First-principles data

Crystal & Space group & Case & Theory & Result \\
\hline
YAgO$_{2}$ & P6$_{3}$/mmc & n-type conduction & r²SCAN + spin-orbit coupling & Seebeck coefficient (1e+21 cm⁻³ doping, 600 K) -50 μV/K \\
Al$_{2}$SbP & I-42d & - & r²SCAN+rVV10 and r²SCAN & polaron-renormalized hole effective mass 0.60 m_0 \\